{"formula": "CrHfO5", "sg": "Pnnm", "xc": "r2SCAN+rVV10", "total magnetic moment per atom [μB/atom]": 0.0}
{"formula": "NaZnAl2N3", "sg": "Pnc2", "xc": "DFT-r2SCAN", "total magnetic moment per atom [μB/atom]": 0.0}
{"formula": "Ti5Co2NiC5", "sg": "P4/mmm", "xc": "DFT-r2SCAN", "total magnetic moment per atom [μB/atom]": 0.0}
{"formula": "ZrV2O5", "sg": "Cmcm", "xc": "r2SCAN+U+rVV10", "total magnetic moment per atom [μB/atom]": 0.0}